Zr₂TaGe₂ [P4/mbm, #127] was studied in r2SCAN, where its a-axis lattice constant equals 6.969 Å, its lattice constant c equals 3.781 Å, its calculated density equals 9.200 g/cm3, its mean NN distance equals 2.657 Å and its minimum nearest-neighbour distance equals 2.569 Å.
SrFe₂PAs [I4mm, #107] was studied in r2SCAN, where its a-axis lattice constant equals 3.842 Å and its lattice constant c equals 11.61 Å.
Within r2SCAN, Pt replacing Ag (next to 8 Ca) in Ca₆IrAg₅ [C2/m, #12] (substituted fraction x = 1/15) is found to have an a-axis lattice constant of 5.100 Å, a b-axis lattice constant of 15.31 Å, a lattice constant c of 7.282 Å, a mean dopant–neighbour distance over the 8 closest atoms of 3.041 Å and a relative variation of the volume per atom of -0.992 %.
I replacing Te in Sr₂OTe [P4/nmm, #129] (substituted fraction x = 1/8) was studied in r2SCAN, where its a-axis lattice constant equals 4.786 Å, its lattice constant c equals 9.493 Å, its mean dopant–neighbour distance over the 14 closest atoms equals 3.754 Å and its relative variation of the volume per atom equals -0.231 %.
Within r2SCAN, Mn replacing Fe in Sr₃RuFe₂O₉ [P3̄m1, #164] (substituted fraction x = 1/6) is found to have an a-axis lattice constant of 5.495 Å, a lattice constant c of 6.742 Å, a mean dopant–neighbour distance over the 6 closest atoms of 1.911 Å and a relative variation of the volume per atom of 0.021 %.
Au replacing Mo in CrB-type MoB (dopant: Au, 25%) was studied in r2SCAN, where its a-axis lattice constant equals 3.424 Å, its b-axis lattice constant equals 8.274 Å, its lattice constant c equals 3.047 Å, its mean dopant–neighbour distance over the 7 closest atoms equals 2.484 Å and its relative variation of the volume per atom equals 4.672 %.
Within r2SCAN, Te replacing S (next to 1 Cd and 3 Hg) in MgCdHg₆S₈ [P4̄2m, #111] (substituted fraction x = 1/16) is found to have an a-axis lattice constant of 5.932 Å, a lattice constant c of 11.82 Å, a mean dopant–neighbour distance over the 4 closest atoms of 2.777 Å and a relative variation of the volume per atom of 1.983 %.
In replacing Ag in LaPt₄Ag [F4̄3m, #216] (substituted fraction x = 1/8) was studied in r2SCAN, where its a-axis lattice constant equals 7.644 Å, its mean dopant–neighbour distance over the 16 closest atoms equals 3.216 Å and its relative variation of the volume per atom equals 0.288 %.
Within r2SCAN, Be replacing Co in Co₂ZrSi₂ [I4/mmm, #139] (substituted fraction x = 1/10) is found to have an a-axis lattice constant of 3.719 Å, a lattice constant c of 9.592 Å, a mean dopant–neighbour distance over the 4 closest atoms of 2.246 Å and a relative variation of the volume per atom of -0.101 %.
Within r2SCAN, Pb replacing Ag (site 6 of 7) in Pd₅Ag₇Sn₃Sb [Pm, #6] (substituted fraction x = 1/14) is found to have an a-axis lattice constant of 5.976 Å, a b-axis lattice constant of 4.717 Å, a lattice constant c of 10.23 Å, a mean dopant–neighbour distance over the 12 closest atoms of 3.028 Å and a relative variation of the volume per atom of 2.360 %.
Within r2SCAN, Cs replacing Ba (next to 4 Cl and 2 Si) in Ba₄SiCl₄ [C2/m, #12] (substituted fraction x = 1/12) is found to have an a-axis lattice constant of 16.12 Å, a b-axis lattice constant of 4.635 Å, a lattice constant c of 11.54 Å, a mean dopant–neighbour distance over the 6 closest atoms of 3.540 Å and a relative variation of the volume per atom of 1.051 %.
Within r2SCAN, In replacing Ga (4-fold site) in BaAu₂Ga₂ [P4/nmm, #129] (substituted fraction x = 1/16) is found to have an a-axis lattice constant of 4.714 Å, a lattice constant c of 10.37 Å, a mean dopant–neighbour distance over the 4 closest atoms of 2.793 Å and a relative variation of the volume per atom of 0.947 %.
A film, in (112̄0) orientation, of HgGeS (with a thickness of about 9 Å) was studied in PBEsol, where its a-axis lattice constant equals 5.904 Å, its b-axis lattice constant equals 7.261 Å, its mean NN distance equals 2.485 Å and its vertical height h between the lowest and highest atoms equals 7.297 Å.
Within r2SCAN, Nb replacing Ta in Ta₂IrGa₃ [P6₃/mmc, #194] (substituted fraction x = 1/12) is found to have an a-axis lattice constant of 5.110 Å, a lattice constant c of 8.055 Å, a mean dopant–neighbour distance over the 16 closest atoms of 2.993 Å and a relative variation of the volume per atom of 0.085 %.
RuPd₅GeSi₂ [Amm2, #38] was studied in r2SCAN, where its a-axis lattice constant equals 3.705 Å, its b-axis lattice constant equals 11.17 Å, its lattice constant c equals 6.306 Å, its calculated density equals 9.697 g/cm3, its mean NN distance equals 2.424 Å and its minimum nearest-neighbour distance equals 2.320 Å.
Within r2SCAN, Cd substituting for Li in NaLi2LaP2 [P-3m1] (1 in 18) is found to have an a-axis lattice constant of 4.322 Å, a lattice constant c of 7.162 Å, a mean dopant–neighbour distance over the 7 closest atoms of 2.766 Å and a relative variation of the volume per atom of 0.574 %.
Be substituting for Si in Si [Ia-3] (1 in 64) was studied in r2SCAN, where its a-axis lattice constant equals 6.629 Å, its mean dopant–neighbour distance over the 4 closest atoms equals 2.279 Å and its relative variation of the volume per atom equals -0.816 %.
CaIn₂As₂O₇ [R32, #155] was studied in HSE06, where its a-axis lattice constant equals 5.405 Å and its lattice constant c equals 25.23 Å.
A substitutional Be dopant in Cu [Fm3̄m, #225] (dopant: Be, 6.25%) was studied in r2SCAN, where its a-axis lattice constant equals 3.558 Å, its mean dopant–neighbour distance over the 12 closest atoms equals 2.488 Å and its relative variation of the volume per atom equals -1.502 %.
Within r2SCAN, Ti substituting for V in VWMoMn [F-43m] (1 in 8) (remark: doubtful: the cells may be in different spin or electronic states, so their differences needn't come from the stated change) is found to have an a-axis lattice constant of 6.128 Å, a mean dopant–neighbour distance over the 8 closest atoms of 2.673 Å and a relative variation of the volume per atom of 4.446 %.
Ni substituting for Ru (8-fold site) in Y3NbRu4 [P4/mmm] (1 in 16) was studied in r2SCAN, where its a-axis lattice constant equals 3.299 Å, its lattice constant c equals 13.60 Å, its mean dopant–neighbour distance over the 8 closest atoms equals 2.898 Å and its relative variation of the volume per atom equals -0.135 %.
Pd₃AuCu [C2/c, #15] was studied in r2SCAN, where its a-axis lattice constant equals 4.806 Å, its b-axis lattice constant equals 13.76 Å, its lattice constant c equals 4.811 Å, its calculated density equals 12.94 g/cm3, its mean NN distance equals 2.727 Å and its interaxial angle β in the conventional cell equals 110.6 degrees.
Within r2SCAN, S replacing O (5-fold site) in Ba₄Ir₂O₉ [P3̄m1, #164] (substituted fraction x = 1/18) is found to have an a-axis lattice constant of 5.891 Å, a lattice constant c of 8.233 Å, a d_avg (doped site to nearest atom) of 2.331 Å and a relative variation of the volume per atom of 2.718 %.
Within r2SCAN+rVV10, Ge substituting for Te (3-fold site) in SnSb2Te4 [R-3m] (1 in 16) is found to have an a-axis lattice constant of 4.289 Å, a lattice constant c of 41.46 Å, a mean dopant–neighbour distance over the 3 closest atoms of 2.792 Å and a relative variation of the volume per atom of -3.456 %.